{"compound": "AgPd11Cu4B2", "space_group": "Pm", "system": "close pair", "method": "r²SCAN", "shortest Ag–Ag distance [Å]": 2.784}
{"compound": "BaNb6AgO9", "space_group": "Pmm2, orthorhombic", "system": "middle dopant–dopant configuration", "method": "r²SCAN", "shortest Ag–Ag distance [Å]": 4.108}
{"compound": "Au9Cu8Ag", "space_group": "Cm", "system": "far pair", "method": "r²SCAN", "shortest Ag–Ag distance [Å]": 4.652}
{"compound": "Sr2Cu7AgAs4", "space_group": "C2/m", "system": "close pair", "method": "r²SCAN", "shortest Ag–Ag distance [Å]": 2.775}